Task: estimate the GGA-PBEsol result for Pca2_1 ZrO<sub>2</sub>:(Al,Ga) with 6.25% Al and 6.25% Ga on the cation sublattice and 3.12% charge-compensating V_O on the O sublattice (stress-free, one quasi-random Zr28Al2Ga2O62 cell, uniform polarization reversal with oxygen crossing the cation planes, through Pbcm) (remark: the same calculation in r2SCAN+rVV10 missed its lab check; the polar phase is strongly distorted; includes an atom's hop to another site; real films switch at far lower fields).
Answer: forward intrinsic coercive field (maximum-slope estimate from the switching path) 19.4 MV/cm and backward-switching intrinsic E<sub>c</sub>, from the steepest gradient of the energy–polarization path 12.3 MV/cm

Q: What does RPBE give for one Ru adatom on 0.25 ML N/Cu(111) (remark: the same calculation in r2SCAN+rVV10 missed its lab check on metal adatoms; the adatom is metastable, as it's lower once it enters or rearranges the surface; the added element's arrangement is assumed)?
A: The E<sub>ad</sub>, free-atom reference (negative for exothermic adsorption) is -6.481 eV.

Task: estimate the PBEsol on HSE06 geometries result for an O vacancy with added N (charge +1; 5.2 Å into the amorphous Al2O3 from the interface; nearest its centre are N at 0.0 Å, O at 1.5 Å and Al at 1.9 Å) in a stack of amorphous Al2O3 on amorphous In3GaZn2O8 (remark: atoms' shifts narrowly missed their lab check; one small model of the interface; includes a wider rearrangement of the stack).
Answer: defect-induced initial-state Al 2p core-level shift for one atom 2.7 Å from the defect center 0.45 eV, defect-induced initial-state O 1s core-level shift for one atom 2.8 Å from the defect center 0.09 eV, defect-induced initial-state O 1s core-level shift for one atom 2.9 Å from the defect center 0.73 eV, defect-induced chemical shift of the oxygen 1s binding energy (initial state, one atom, lower-valued of 2 environments at 3.0 Å from the defect centre) 0.36 eV, initial-state O 1s BE shift due to the defect for the atom with the higher of 2 distinct values 3.0 Å from its center 0.66 eV and defect-induced initial-state O 1s core-level shift for one atom 3.1 Å from the defect center 0.19 eV

Task: estimate the r2SCAN+rVV10 result for a C atom (bonded to 3 H and C) of intact adsorbed butanal on amorphous HfO2 with 6.7 OH per nm² (coverage 0.84 per nm²) (remark: one small patch, and a learned potential made the glass; a bond of the surface opens).
Answer: smallest bonded C–H distance 1.09 Å, maximum C–H bond length 1.10 Å, interatomic distance between bonded C atoms 1.52 Å and perpendicular height above the outermost heavy atom of the adsorbate-free substrate 1.7 Å

Task: estimate the ωB97M-V//ωB97X-D3(BJ) result for the dissociation of gas-phase MoCl<sub>4</sub>(NH<sub>2</sub>)⁺ into MoCl<sub>3</sub>(NH<sub>2</sub>)⁺ and Cl (remark: not checked against measurements).
Answer: dissociation energy D_0 1.28 eV

Task: estimate the r2SCAN meta-GGA result for H_i defect in amorphous In-Ga-Zn oxide, cation ratio In:Ga:Zn = 2:1:1 (remark: a learned potential made the glass; not checked against measurements).
Answer: σ over sites of the lowest single-hop barrier, proton hopping to another O, charge +1 0.27 eV

Q: What does ωB97M-V//ωB97X-D3(BJ) give for the gas-phase dissociation HfCp(OMe)2⁻ → Hf(OMe)2 + Cp⁻ (remark: not checked against measurements; more diffuse functions might bind the anion more; the ion is at best metastable)?
A: The dissociation energy D_0 is 2.29 eV.

Q: What does HSE06 + Boltzmann transport with a constant relaxation time give for Cu2 Sb2 Sr1 (P4/nmm, No. 129) (r2SCAN structure) (remark: the same calculation in r2SCAN missed its lab check on Hall coefficients for a constant mean free path; so anisotropic that a polycrystal's value can lie far from the mean)?
A: The ordinary low-field Hall coefficient R<sub>H</sub> for B ∥ a at 295 K (negative for electrons) is 3.88 ×10⁻¹⁰ m³/C, the ordinary Hall coefficient R<sub>0</sub> in the low-field limit (T = 295 K, H ∥ c, negative for electrons) is 1.40 ×10⁻¹⁰ m³/C and the ordinary ⟨R<sub>H</sub>⟩ (295 K, B → 0, orientation average) is 3.05 ×10⁻¹⁰ m³/C.